{"formula": "TaS2", "case": "sheet, two layers, turned 180°, S over S", "xc": "rev-vdW-DF2", "electron work function [eV]": 6.16}